Simulation summary

HISS predicts that Sc2GeS in No. 194 has a theoretical band gap of 0.00 eV.

r2SCAN predicts that Na2In4ICl5 in C2/m has a mean electronic relative permittivity of 4.849 and a long-wavelength refractive index (mean over directions) of 2.202.

HSE06 predicts that LaAgN in No. 129 (remark: without LO-TO splitting) has a top optical phonon of 428 cm⁻¹.

PBEsol predicts that HfPdCuSn in No. 216 has an elastic constant C44 of 64.95 GPa and a Poisson's ratio (Hill average) of 0.401.

r2SCAN gives PbF2 in No. 136 an energy relative to the fluorite structure of 96.31 meV/atom.

HSE06 gives YNbO4 in C2/m an energy of formation of -3.30 eV per atom.

CHGNet 0.3.0 (machine-learned potential) gives Pb4CdSTe4 in R-3m (at 4 GPa) a lowest optical phonon at the zone centre (negative if imaginary) of 21.35 cm⁻¹.

PBEsol gives Ru3ZnAl4 in No. 47 a density of states within about 0.2 eV of the Fermi level of 0.333 states/eV per atom, a shear modulus (Hill average) of 77.73 GPa, a Young's modulus (Hill average) of 204.4 GPa, a Poisson's ratio (Hill average) of 0.315, a longitudinal speed of sound in a polycrystal of 6.238 km/s and a transverse speed of sound in a polycrystal of 3.243 km/s.

HSE06 gives SrMg3Si2 in Pn-3m a mean electron mass of 0.17 electron masses.

r2SCAN predicts that InAl3B2As6 in No. 156 has a volume of 20.6 Å³ per atom.

rVV10 gives ZrTeHCl in No. 160 a lowest optical phonon at the zone centre (negative if imaginary) of 127.3 cm⁻¹.

HISS gives SnFe3Ge2 in No. 191 a volume of 16.7 Å³ per atom.